Crystal & Space group & Functional & Formation energy referenced to the Pm phases of InAlPAs and InAlPSb [meV per atom] \\
\hline
In2Al2P2SbAs & Pm & SevenNet-l3i5 (machine-learned potential) & -4.863 \\